Calculated properties

When trigonal Ga3NPSb [P3m1] is calculated with DFT (PBEsol), the V/N is 19.5 Å^3/atom.
We ran SevenNet-0 (machine-learned potential) on monoclinic Fe2Se2S [C2] (remark: doubtful: it relaxed to a cell whose proportions differ from the given one's by over 8%) and found that its polycrystalline transverse sound velocity is 2.143 km s⁻¹ and its Debye temperature derived from elastic moduli is 285.1 K.
We ran r²SCAN+rVV10 on a nanosheet of monoclinic ZnMoF6 [C2/m] (2L) and found that its average nearest-neighbor distance ⟨dNN⟩ is 1.966 Å, its thickness between the outermost atoms is 6.501 Å and its average layer-to-layer distance is 4.052 Å.
We ran DFT (PBEsol) on Hg on the In site in rhombohedral InCrO2 [R-3m] (1/7 substitution) and found that its a is 2.966 Å, its c-axis length is 19.80 Å, its average distance from the dopant site to its 2 nearest neighbors is 2.438 Å and its relative change in volume per atom is -0.214 %.
We ran r2SCAN meta-GGA on a neutral missing Pt atom (site 4 of 5) in tetragonal MnPt14Pd [P4/mmm] (supercell of 32 atoms) and found that its average outward displacement of the defect's nearest neighbors is -0.057 Å and its maximum host-atom displacement is 0.111 Å.
We ran DFT (PBEsol) on a neutral missing Ge atom (site 8 of 8) in orthorhombic SnGe2 [Pmm2] (supercell of 24 atoms) and found that its density of states N(E) averaged over approximately EF ± 0.4 eV is 0.269 states/eV per atom.
We ran TM on trigonal Mg2Pb4Se5I [P3m1] (two solute atoms far from each other) (remark: doubtful: it includes the strain energy of another functional's geometry) and found that its energy of the pair relative to the two isolated defects is 0.628 eV.
When a neutral missing Ni atom (next to 12 Ni) in cubic VNi7 [Fm-3m] (Ni-rich limit, 32-atom supercell) is calculated with r²SCAN+rVV10 (remark: doubtful), the E_form is 1.41 eV.
We ran r²SCAN+rVV10 on a neutral missing S atom (next to 2 Mo and 1 V) in orthorhombic Mo3VS4Te4 [Imm2] (supercell of 24 atoms) and found that its average outward displacement of the defect's nearest neighbors is 0.175 Å and its maximum host-atom displacement is 0.524 Å.
When S on the Sb site in a sheet of SbSeO (1/10 substitution) is calculated with r2SCAN meta-GGA (remark: doubtful), the electron affinity χ is 4.35 eV.
We ran DFT-LDA on the (010) surface of Ga2Al3PAs4 [Imm2] (8.0 Å film) and found that its IP is 5.33 eV.
When RbZnP [P-6m2] is calculated with HSE06 hybrid DFT, the calculated band-gap energy is 1.36 eV.
When Si on the Al site (site 2 of 2) in trigonal Zr8Al4CN3 [P-3m1] (1/12 substitution) is calculated with PET-OMat-S (machine-learned potential), the substitution energy is -0.23 eV.
When monoclinic Sn4PtS3Se7 [Cm] is calculated with r²SCAN+rVV10, the average layer-to-layer distance is 6.062 Å.
We ran DFT (PBEsol) on the (100) tetragonal SrAu2Al2 surface [I4/mmm] (6.5 Å thick film) and found that its density of states N(E) averaged over approximately EF ± 0.2 eV is 0.509 states/eV per atom.
When orthorhombic NbV2W3Mo6 [Cmmm] is calculated with r²SCAN+SOC, the density of states N(E) averaged over approximately EF ± 0.4 eV is 0.526 states/eV per atom.
We ran DFT (PBEsol) on Si on the C site (next to 2 Ta and 4 Ti) in monoclinic Ti5Ta3C4 [Cm] (1/8 substitution) and found that its density of states N(E) averaged over approximately EF ± 0.4 eV is 0.662 states/eV per atom.
We ran HISS on a nanosheet of ZrS2Br2 and found that its electron affinity χ is 4.25 eV.
When β-Cu3V2O8 is calculated with B3PW91 (remark: not the ground state; doubtful), the calculated width of the largest electronic gap close to EF is 2.589 eV. Measurements on Cu3V2O8 (phase not stated) find a band gap of 2.28 eV (hydrothermal synthesis with PVP).
When Cs2NaAs [P63/mmc] is calculated with HSEsol, the hole effective mass mh* harmonically averaged over directions is 2.405 mₑ.
We ran r2SCAN meta-GGA on B on the C site (next to 3 Ge and 1 Si) in monoclinic Ge3SiC [Cm] (1/6 substitution) and found that its a is 12.11 Å, its b is 3.622 Å, its c-axis length is 9.091 Å, its average distance from the dopant site to its 4 nearest neighbors is 2.105 Å and its relative change in volume per atom is 0.561 %.
When Rb2CuBr3 [Pnma] is calculated with r2SCAN meta-GGA, the a is 13.17 Å, the b is 4.399 Å and the c-axis length is 13.65 Å.
We ran HSE06 hybrid DFT on Ba2RhPdGa [P4/nmm] and found that its density of states N(E) averaged over approximately EF ± 0.4 eV is 0.356 states/eV per atom.
When PdSe2 [Pa-3] is calculated with vdW-DF, the density of states N(E) averaged over approximately EF ± 0.4 eV is 0.558 states/eV per atom.